DFT results

We ran r²SCAN on a free-standing 0.69 nm thick (111) film of TiAl [P4/mmm] (indices of the four-atom cell, 3 atomic layers, 300 K, current along [11-2]) (remark: not checked against measurements; magnetic here, unlike the bulk, perhaps spuriously; functionals differ widely on its moments) and found that its ballistic conductance per width is 4.67 G₀/nm, its ballistic conductance per cross-sectional area is 0.521 ×10¹⁵ S/m², its ratio to the bulk's ballistic conductance per area is 0.655, its ratio to the bulk's conductivity (at the same constant relaxation time) is 0.560 and its share of the ballistic conductance in the majority spin channel is 64 %.
We ran harmonic transition-state theory on rev-vdW-DF2 on the elementary reaction Mo(acac)3(ads) + O(ads) → Mo(CH3C(O)CC(CH3)O)(acac)2(ads) + OH(ads) on the Mo(110) surface (acac: acetylacetonate) (remark: this method missed its lab check on barriers; the barrier may be too low, as DFT didn't follow the whole path) and found that its log10 of the forward rate constant in s⁻¹ (200 °C, per site at unit coverages) is -4.7, its log10 of the forward rate constant in s⁻¹ (300 °C, per site at unit coverages) is -1.7, its log10 of the forward rate constant in s⁻¹ (400 °C, per site at unit coverages) is 0.4 and its log10 of the backward rate constant in s⁻¹ (300 °C, per site at unit coverages) is 4.8.
When an O atom (in CHO; bonded to C, and to Ir of the surface) of reacted HCHO (split into CHO (on Ir) and H (on Ir)) on clean Ir(111) (surface coverage 0.98 nm⁻²) is calculated with r²SCAN ΔSCF on r²SCAN+rVV10 geometries (remark: other products may be lower), the core-level O 1s binding energy (from the Fermi level, calibrated to one measured line) is 530.98 eV.
When AlCl2I adsorbed on Al/Rh-terminated RhAl(110) is calculated with rev-vdW-DF2 (remark: this method missed its lab check on binding energies; a pose with a barely broken bond is lower; some starts fell apart, so it may be short-lived), the harmonic free energy of adsorption at 10 Pa (200 °C) is -1.10 eV, the harmonic free energy of adsorption at 10 Pa (300 °C) is -0.84 eV and the harmonic free energy of adsorption at 10 Pa (400 °C) is -0.59 eV.